DFT results

PET-OMAD-S (machine-learned potential) run on GaInSb2 [P3m1] finished: formation energy per atom = -0.08 eV per atom
RPBE run on KMgAs [P4/nmm] finished: formation energy per atom = -0.66 eV per atom